At the GGA-PBEsol level, Ru₃WTi₄ (P4/mmm) shows a C33 of 388.6 GPa, a C44 of 90.29 GPa, a Poisson's ratio ν_H in the Hill approximation of 0.304, a polycrystalline longitudinal sound velocity of 6.099 km/s, a v_t (polycrystal) of 3.234 km/s and an elastic Debye temperature θ_D of 441.4 K. At the r2SCAN+D3(BJ) level, NbSeSH (R3m) (1:1 superlattice) shows a C33 of 49.81 GPa, a C44 of 15.40 GPa and a Poisson's ratio ν_H in the Hill approximation of 0.230. According to GGA-PBEsol, ZnAuPd₂ (P4/mmm) has a C33 of 194.4 GPa, a C44 of 92.20 GPa, a Poisson's ratio ν_H in the Hill approximation of 0.393, a polycrystalline longitudinal sound velocity of 4.142 km/s, a v_t (polycrystal) of 1.737 km/s and an elastic Debye temperature θ_D of 237.7 K. According to r²SCAN, CaGeN (P4/nmm) has a C33 of 292.2 GPa, a C44 of 52.06 GPa, a Poisson's ratio ν_H in the Hill approximation of 0.238, a polycrystalline longitudinal sound velocity of 6.106 km/s, a v_t (polycrystal) of 3.581 km/s and an elastic Debye temperature θ_D of 470.4 K. At the r²SCAN level, BaCsSb (P6₃/mmc) shows a C33 of 35.50 GPa, a C44 of 18.58 GPa, a Poisson's ratio ν_H in the Hill approximation of 0.222, a polycrystalline longitudinal sound velocity of 2.913 km/s, a v_t (polycrystal) of 1.741 km/s and an elastic Debye temperature θ_D of 164.3 K. At the GFN1-xTB (tight binding) level, WZrSe₄ (R3m) (1:1 superlattice) (remark: doubtful: it relaxed to a cell whose proportions differ from the given one's by over 8%) shows a C33 of 68.61 GPa, a C44 of 6.30 GPa and a Poisson's ratio ν_H in the Hill approximation of 0.324. At the r²SCAN level, ZnRbAs (P6₃/mmc) shows a C33 of 50.33 GPa, a C44 of 15.91 GPa, a maximum zone-centre vibrational frequency of the computational cell of 236.6 cm-1, a Poisson's ratio ν_H in the Hill approximation of 0.215, a polycrystalline longitudinal sound velocity of 3.949 km/s and a v_t (polycrystal) of 2.380 km/s. At the GGA-PBEsol level, FeLaGe (P4/nmm) shows a C33 of 84.38 GPa, a C44 of 18.81 GPa, a maximum zone-centre vibrational frequency of the computational cell of 281.2 cm-1, a Poisson's ratio ν_H in the Hill approximation of 0.286, a polycrystalline longitudinal sound velocity of 4.041 km/s and a v_t (polycrystal) of 2.213 km/s. According to HSE, MgSr₂Ba (P4mm) has a C33 of 19.06 GPa, a C44 of 11.39 GPa, a maximum zone-centre vibrational frequency of the computational cell of 158.5 cm-1, a Poisson's ratio ν_H in the Hill approximation of 0.222, a polycrystalline longitudinal sound velocity of 3.000 km/s and a v_t (polycrystal) of 1.794 km/s. According to GGA-PBEsol, SrAlBi2 (P4/mmm) has a C33 of 61.78 GPa, a C44 of 25.88 GPa, a maximum zone-centre vibrational frequency of the computational cell of 159.5 cm-1, a Poisson's ratio ν_H in the Hill approximation of 0.295, a polycrystalline longitudinal sound velocity of 3.056 km/s and a v_t (polycrystal) of 1.648 km/s. At the r²SCAN level, LaCuSi (P63/mmc) shows a C33 of 113.3 GPa, a C44 of 48.69 GPa, a Poisson's ratio ν_H in the Hill approximation of 0.267, a polycrystalline longitudinal sound velocity of 5.031 km/s, a v_t (polycrystal) of 2.836 km/s and an elastic Debye temperature θ_D of 337.7 K. According to GGA-PBEsol, AlW₂Nb (P4/mmm) has a C33 of 251.2 GPa, a C44 of 144.6 GPa, a Poisson's ratio ν_H in the Hill approximation of 0.348, a polycrystalline longitudinal sound velocity of 5.061 km/s, a v_t (polycrystal) of 2.441 km/s and an elastic Debye temperature θ_D of 325.5 K. According to GGA-PBEsol, In₃Ir₂ (P3̄m1) has a C33 of 282.1 GPa, a C44 of 48.64 GPa, a Poisson's ratio ν_H in the Hill approximation of 0.341, a polycrystalline longitudinal sound velocity of 4.202 km/s, a v_t (polycrystal) of 2.065 km/s and an elastic Debye temperature θ_D of 258.0 K. According to r²SCAN, ZrHfB₄ (P6/mmm) (1:1 superlattice) has a C33 of 452.0 GPa, a C44 of 262.8 GPa, a Poisson's ratio ν_H in the Hill approximation of 0.129, a polycrystalline longitudinal sound velocity of 8.200 km/s, a v_t (polycrystal) of 5.352 km/s and an elastic Debye temperature θ_D of 808.5 K. According to r²SCAN, CaAsH (R3m) has a C33 of 74.34 GPa, a C44 of 33.56 GPa, a Poisson's ratio ν_H in the Hill approximation of 0.242, a polycrystalline longitudinal sound velocity of 4.809 km/s, a v_t (polycrystal) of 2.805 km/s and an elastic Debye temperature θ_D of 346.2 K. At the r²SCAN level, gamma-TiAl (P4/mmm) shows a C33 of 183.2 GPa, a C44 of 124.2 GPa, a Poisson's ratio ν_H in the Hill approximation of 0.237, a polycrystalline longitudinal sound velocity of 7.610 km/s, a v_t (polycrystal) of 4.468 km/s and an elastic Debye temperature θ_D of 584.5 K. In the lab, TiAl (γ, P4/mmm) shows a Poisson's ratio of 0.238.